Computed values

Q: What does r²SCAN+rVV10 give for Cs3Na2Au3S4 in P2/m?
A: The theoretical least direct gap is 2.10 eV.

Q: What does r²SCAN give for BaSO₄ in I4₁/amd?
A: The theoretical band gap is 6.13 eV.

As measured, WSrO4 (I41/a) has a density of 6.35 g/cm³ (scheelite, calculated from X-ray cell).
Q: What does r²SCAN give for scheelite WSrO₄?
A: The density is 6.33 g/cm³, the energy above competing phases is -122 meV/atom and the cohesive energy is 6.41 eV/atom.

Task: estimate the r²SCAN result for W₅Ge₂B in I4/mcm.
Answer: net moment 0.00 μB/atom

In the lab, FeO3H3 (monoclinic, P21/c) shows a density of 3120 kg/m³. In the lab, FeO3H3 (phase not stated) shows a cohesive energy of 2639.8 kJ/mol, or 3.9085 eV per atom (298 K).
Q: What does r²SCAN give for FeO₃H₃ in Cc?
A: The density is 3.36 g/cm³, the energy above competing phases is 35 meV/atom and the cohesive energy is 4.12 eV/atom.

Q: What does r²SCAN give for Cr₃ScMg₂O₈ in C2?
A: The theoretical band gap is 2.86 eV.

Q: What does HSE give for HfBrCl₂ in Amm2?
A: The theoretical band gap is 0.68 eV.

Q: What does HSE give for ScCrB₂O₆ in R3̄?
A: The theoretical least direct gap is 4.79 eV.

Task: estimate the DD-RSH-CAM with spin-orbit coupling result for β-CuI in P3̄m1.
Answer: theoretical excess of the least direct gap over the band gap by DD-RSH-CAM 0.00 eV

Task: estimate the HSE result for ordered CsBa₀.₅Ca₀.₅Cl₃ in Fm3̄m.
Answer: volume 37.3 Å³/atom

Q: What does r²SCAN give for ThRhGe in Pnma?
A: The density is 11.08 g/cm³, the energy above competing phases is 43 meV/atom, the cohesive energy is 6.02 eV/atom and the states at Fermi level is 0.64 per eV per atom.

Q: What does r²SCAN+U give for FeK₃F₆ in P2₁/c?
A: The spin polarisation of a current along its best direction is 0.0 %, the largest altermagnetic splitting is 0.00 eV, the mean altermagnetic splitting is 0.000 eV and the lead of the best altermagnetic order over the best other is 0.0 meV per magnetic atom.